Calculations on SiH$_2$I$_2$ adsorbed on the Si-terminated (011) surface of MnP-type RhSi (axes b < a < c) with 10.1 F per nm² adsorbed beforehand (A = 1.58 nm²) with optB88-vdW//rev-vdW-DF2 (remark: the same calculation in rev-vdW-DF2 missed its lab check on clean surfaces; the surface itself rearranges; the layer rearranges into a lower form than its reference; the layer has a lower arrangement that the search missed; may include a further rebuilding of the surface) yield a ΔE$_{ads}$ (negative for stable adsorption) of -1.45 eV.

With r2SCAN+rVV10//rev-vdW-DF2, we obtain for MoO$_2$Cl$_2$ on the Si-terminated tetragonal MoSi$_2$(112) surface at an initial Cl coverage of 4.8 atoms/nm² (A = 1.24 nm²) (remark: the same calculation in rev-vdW-DF2 missed its lab check on clean surfaces; the surface itself rearranges; the layer rearranges into a higher form than its reference, and a lower one may exist) a ΔE$_{ads}$ (negative for stable adsorption) of -2.55 eV.

With rev-vdW-DF2//r2SCAN+rVV10, we obtain for RuCp2 adsorbed on AlN(10-10), with one OH on each top Al and one H on each top N (1.08 intact molecules per nm²) (remark: not checked against measurements; the surface is metastable, as it has a lower form) a binding energy to the surface (negative if bound) of -0.46 eV.

With r2SCAN+rVV10, we obtain for clean alpha-phase Al$_2$O$_3$(1$\bar{1}$02) substrate after CO adsorption (0.82 intact molecules per nm²) a binding energy to the surface (negative if bound) of -0.72 eV.

Calculations on the AlI$_3$ adsorbate on the Al termination of θ-CuAl$_2$(001) with an existing chlorine adlayer of 8.2 atoms nm⁻² (A = 1.46 nm²) with RPBE//rev-vdW-DF2 (remark: the same calculation in rev-vdW-DF2 missed its lab check on clean surfaces; the surface itself rearranges; the layer rearranges into a higher form than its reference, and a lower one may exist) yield a ΔE$_{ads}$ (negative for stable adsorption) of 0.36 eV.

With optB88-vdW//rev-vdW-DF2, we obtain for N$_2$ on Ru(0001) precovered with C6H10 (2,3-dimethylbutadiene) at 1.3 per nm² (1.59 nm² cell, dmbd: 2,3-dimethylbutadiene) (remark: the same calculation in rev-vdW-DF2 missed its lab check on clean surfaces) a ΔE$_{ads}$ (negative for stable adsorption) of -0.75 eV.

With optB88-vdW//rev-vdW-DF2, we obtain for atomic Cl adsorbed on Si-terminated tetragonal WSi$_2$(112) precovered with 4.0 N(CH$_3$)$_2$ per nm² (A = 1.24 nm²) (remark: the same calculation in rev-vdW-DF2 missed its lab check on clean surfaces) a ΔE$_{ads}$ (negative for stable adsorption) of -3.73 eV and a change in adsorption energy relative to the clean surface (positive = weaker binding) of 0.07 eV.

With rev-vdW-DF2//r2SCAN+rVV10, we obtain for MgCp2 adsorbed on bare GaN(10-10) (coverage 1.01 per nm², intact) (remark: not checked against measurements; partly dissociated, with a bond stretched by over 18%) a binding energy to the surface (negative if bound) of -2.74 eV.

Calculations on GeH$_4$ adsorbate on a bare m-HfO$_2$(001) slab (0.95 intact molecules per nm²) with RPBE-D3//r2SCAN+rVV10 (remark: not checked against measurements; the surface is metastable, as it has a lower form; at best metastable, as a reacted form is lower in r2SCAN+rVV10) yield a binding energy to the surface (negative if bound) of -0.39 eV.

With r2SCAN+rVV10, we obtain for CO$_2$ adsorbed on θ-TaN(0001) terminated by a complete layer of NH at the sites of the next N (1.12 intact molecules per nm²) (remark: not checked against measurements; an idealized termination) a binding energy to the surface (negative if bound) of -0.20 eV.

With r2SCAN+rVV10//rev-vdW-DF2, we obtain for HCOOH adsorbed on Rh(111) precovered with 2.5 Me-amd per nm² (1.57 nm² cell, Me-amd: N,N'-dimethylacetamidinate) (remark: the same calculation in rev-vdW-DF2 missed its lab check on clean surfaces; the slab's lower magnetic state isn't used) a ΔE$_{ads}$ (negative for stable adsorption) of -0.99 eV.

Calculations on pyridine adsorbed on α-cristobalite SiO2(101) with 4.9 Cl per nm² (0.61 intact molecules per nm²) with r2SCAN+rVV10 (remark: not checked against measurements) yield a binding energy to the surface (negative if bound) of -0.39 eV.

With rev-vdW-DF2, we obtain for chlorine adatom on Si-terminated IrSi(011) (lattice axes b < a < c) bearing 12.7 preadsorbed F atoms per square nanometre (A = 1.57 nm²) (remark: this method missed its lab check on clean surfaces; the surface itself rearranges; the layer rearranges into a lower form than its reference; an adsorbed state may be short-lived; the search may have missed a lower arrangement of the layer; may include a further rebuilding of the surface; the layer is metastable) a ΔE$_{ads}$ (negative for stable adsorption) of -2.13 eV and a change in adsorption energy relative to the clean surface (positive = weaker binding) of 1.51 eV.

Calculations on ZrCl$_4$ on 1 ML F-capped Si(111) (one F atop each top Si) (0.87 intact molecules per nm²) with rev-vdW-DF2//r2SCAN+rVV10 (remark: not checked against measurements; an idealized termination; at best metastable, as a reacted form is lower in r2SCAN+rVV10) yield a binding energy to the surface (negative if bound) of -0.29 eV.

With rev-vdW-DF2//r2SCAN+rVV10, we obtain for HNMe2 adsorbed on bare zinc-blende ZnS(110) (0.82 intact molecules per nm²) (remark: the same calculation in r2SCAN+rVV10 missed its lab check) a binding energy to the surface (negative if bound) of -1.32 eV.

Calculations on Pt(MeCp)Me3 adsorbed on fluorinated rutile TiO2(110), with 5.2 terminal F and 5.2 bridging F per nm² (0.87 intact molecules per nm²) with RPBE-D3//r2SCAN+rVV10 (remark: not checked against measurements; its spin isn't that in which it was relaxed; the gap nearly closes, so it's sensitive to the cell and method; depends on the slab's thickness; the surface is metastable, as it has a lower form) yield a binding energy to the surface (negative if bound) of -0.89 eV.

Calculations on CH$_2$CCH$_2$ adsorbed on η2-CuAl(001) terminated by Al and Cu (axes b < c < a) with optB88-vdW//rev-vdW-DF2 (remark: the same calculation in rev-vdW-DF2 missed its lab check) yield a ΔE$_{ads}$ (negative for stable adsorption) of -2.48 eV and a formation energy with CH$_4$(g) and H$_2$(g) as reference states of 2.16 eV.

Calculations on CO$_2$ adsorbed at the bare (110) facet of InP (0.68 intact molecules per nm²) with ωB97M-V//r2SCAN+rVV10 (remark: the same calculation in r2SCAN+rVV10 missed its lab check) yield a binding energy to the surface (negative if bound) of -0.42 eV.

Calculations on NH$_3$ adsorbed on Mo(321) already carrying 6.3 I adatoms per square nanometre (A = 1.11 nm²) with rev-vdW-DF2 (remark: this method missed its lab check on clean surfaces) yield a ΔE$_{ads}$ (negative for stable adsorption) of -1.00 eV and a change in adsorption energy relative to the clean surface (positive = weaker binding) of 0.18 eV.

With RPBE//rev-vdW-DF2, we obtain for Cl on NiSi$_2$(111), Si-terminated and precovered with 9.5 Cl adatoms/nm² (A = 1.15 nm²) (remark: the same calculation in rev-vdW-DF2 missed its lab check on clean surfaces; the surface itself rearranges) a ΔE$_{ads}$ (negative for stable adsorption) of -1.61 eV and a change in adsorption energy relative to the clean surface (positive = weaker binding) of 1.61 eV.

With RPBE-D3//r2SCAN+rVV10, we obtain for MeOH adsorbed on bare rutile GeO2(110) (0.93 intact molecules per nm²) (remark: depends on the slab's thickness) a binding energy to the surface (negative if bound) of -1.31 eV.

Calculations on CoCp2 adsorbed on hydroxylated wurtzite ZnO(0001), with 5.6 bridging OH per nm² (0.92 intact molecules per nm²) with r2SCAN+rVV10 (remark: not checked against measurements; the slab has an unscreened polarization field; at best metastable, as a reacted form is lower in r2SCAN+rVV10) yield a binding energy to the surface (negative if bound) of -0.77 eV.

Calculations on HfCp(NMe2)3 adsorbed on fluorinated bixbyite Y2O3(111), with 3.1 bridging F per nm² (0.52 intact molecules per nm²) with r2SCAN+rVV10 (remark: not checked against measurements) yield a binding energy to the surface (negative if bound) of -1.90 eV.

With RPBE//rev-vdW-DF2, we obtain for SiH$_3$Cl on EtCp-covered Ni/Si-terminated NiSi(111) (1.9 EtCp per nm²) (A = 1.54 nm²) (remark: the same calculation in rev-vdW-DF2 missed its lab check on clean surfaces; an adsorbed state may be short-lived) a ΔE$_{ads}$ (negative for stable adsorption) of 0.30 eV.

With rev-vdW-DF2, we obtain for CH3 adsorbed on Si-terminated C54-TiSi2(111) precovered with 4.4 CH3CH(CH3)O per nm² (1.36 nm² cell) (remark: this method missed its lab check on clean surfaces; the surface itself rearranges; the layer rearranges into a higher form than its reference, and a lower one may exist; an adsorbed state may be short-lived; the layer has a lower arrangement that the search missed; the search may have missed a lower arrangement of the layer) a ΔE$_{ads}$ (negative for stable adsorption) of -1.85 eV and a change in adsorption energy relative to the clean surface (positive = weaker binding) of 0.33 eV.

Calculations on SiH$_2$Cl$_2$ on TiN(111) covered by a full layer of F at the positions the next N atoms would take (1.08 intact molecules per nm²) with r2SCAN+rVV10 (remark: not checked against measurements; an idealized termination) yield a binding energy to the surface (negative if bound) of -0.32 eV.

With RPBE//rev-vdW-DF2, we obtain for H$_2$O adsorbed on RuAl(110) exposing both Al and Ru atoms (remark: the same calculation in rev-vdW-DF2 missed its lab check) a ΔE$_{ads}$ (negative for stable adsorption) of -0.18 eV.

Calculations on Hf(NMe2)4 adsorbed on Ge(100)-(2×1), with one SH and one H on each dimer, and every SH on the same side of the row (0.78 intact molecules per nm²) with rev-vdW-DF2//r2SCAN+rVV10 (remark: not checked against measurements; at best metastable, as a reacted form is lower in r2SCAN+rVV10) yield a binding energy to the surface (negative if bound) of -0.66 eV.

With vdW-DF2, we obtain for iPrOH adsorbed on bare Ni(111) (coverage 1.20 per nm², intact) (remark: the same calculation in r2SCAN+rVV10 missed its lab check) a binding energy to the surface (negative if bound) of -0.55 eV.

With RPBE//rev-vdW-DF2, we obtain for NH3 adsorbed on Ir(211) precovered with 1.6 hfac per nm² (1.82 nm² cell, hfac: hexafluoroacetylacetonate) (remark: the same calculation in rev-vdW-DF2 missed its lab check on clean surfaces) a ΔE$_{ads}$ (negative for stable adsorption) of -1.25 eV.

Calculations on RhCl(CO)$_2$ adsorbed on (110)-oriented, Al/Rh-terminated RhAl after prior adsorption of 5.9 CH$_3$ per nm² (A = 1.01 nm²) with RPBE//rev-vdW-DF2 (remark: the same calculation in rev-vdW-DF2 missed its lab check on clean surfaces; it may split as it lands) yield a ΔE$_{ads}$ (negative for stable adsorption) of -0.69 eV.

With RPBE-D3//r2SCAN+rVV10, we obtain for W(NtBu)2(NMe2)2 adsorbed on a free monolayer of MoS2, with one top S in 16 missing (0.72 intact molecules per nm²) (remark: not checked against measurements; the gap nearly closes, so it's sensitive to the cell and method) a binding energy to the surface (negative if bound) of -1.01 eV.